Calculated properties

formula, symmetry, system, functional, remark, work function Φ [eV]
Nb2VMo, F-43m, "(110) face, 6.7 Å thick film", DFT-HSE06, -, 4.7
IrNiCuAl, F-43m, "(110) face, 8.2 Å thick film", DFT-PBEsol, -, 5.0
HfTi2N2, Immm, "(100) face, 9.3 Å thick film", SOGGA, -, 3.3
Ca2LaGa6, P6/mmm, "(10-10) face, 19.1 Å thick film", DFT-PBEsol, -, 4.1
Hf5Co4Pd, P4/mmm, "(110) face, 8.8 Å thick film", vdW-DF2, doubtful, 3.6
U2Ni2Sn, P4/mbm, "(100) face, 6.7 Å thick film", DFT-r2SCAN, doubtful: this method may have relaxed the cell to another structure than the given one, 3.0
MgNi2In4, R-3m, "(10-11) face, 11.1 Å thick film", DFT-PBEsol, -, 3.9
V2In, I4/mmm, "(110) face, 6.7 Å thick film", DFT-HSE06, -, 4.5
Nb3W2Mo2, R-3m, "(10-11) surface, 7.7 Å film", DFT-PBEsol, -, 4.2
Ti3TaMo8, Immm, "(001) surface, 4.8 Å film", r²SCAN+SOC, -, 3.8
Ta3V, Fm-3m, "(110) face, 9.1 Å thick film", MVS, -, 5.0
Sc2CuS, -, "(110) film, about 10 Å thick (on the ordered crystal's own axes), with Y for the outermost Sc", DFT-HSE06, -, 2.8